Computed values

With r²SCAN+rVV10, we obtain for K3VS4 (space group Cmc21) an E_f of -1.36 eV atom⁻¹. Calculations on ZnBe2N2 (space group P-4m2) with r²SCANh yield an E_f of -0.81 eV atom⁻¹. Calculations on FeCo2As (space group Fm-3m) with r2SCAN meta-GGA yield an E_f of -0.03 eV atom⁻¹. With r²SCAN+rVV10, we obtain for Na2Ca4Te2Se3 (space group P-3m1) an E_f of -1.84 eV atom⁻¹. With r²SCAN+U, we obtain for Fe3V5O12 (space group R3) an E_f of -2.22 eV atom⁻¹. With r2SCAN meta-GGA, we obtain for β-Ta2H (space group C222) an E_f of -0.19 eV atom⁻¹. When Ta2H (phase not stated) is measured, the formation enthalpy is -32.6 kJ/mol (single crystal, 298 K). Calculations on Cl4O3 (space group P1) with r²SCAN+D4 yield an E_f of 0.06 eV atom⁻¹. With r2SCAN meta-GGA, we obtain for LiYTe2 (space group Pnma) an E_f of -1.52 eV atom⁻¹.